DFT results

[HSE06] MgZn2S3 in Cmc21: electron complexity factor (HSE06) = 1, smallest principal electron effective mass (HSE06) = 0.22 m0, maximum eigenvalue of the electron effective mass tensor at the HSE06 level = 0.25 m0, HSE06 minimum direct CB1–CB2 splitting near the CBM = 0.92 eV, assured electron complexity factor (HSE06) = 1, assured HSE06 electron DOS effective mass = 0.23 m0
[r2SCAN+rVV10] Ni3Se2(11-20) [R32]/ZnGeAs2(101) [I-42d] (remark: this method failed a lab check: work of separation): work of separation W_sep = 2.06 J/m²
[r2SCAN+rVV10 with HSE06 band edges] PtAs2(100) [Pa-3] on top of InGaO3(11-20) [P63/mmc]: conduction band offset E_c(PtAs2) − E_c(InGaO3) = 0.142 eV
[r2SCAN+rVV10 with HSE06 band edges] RuAs2(010) [Pnnm] on top of Si(110) [Fd-3m], coincidence cell 3: valence band offset E_v(RuAs2) − E_v(Si) = -0.635 eV, conduction band offset E_c(RuAs2) − E_c(Si) = -0.753 eV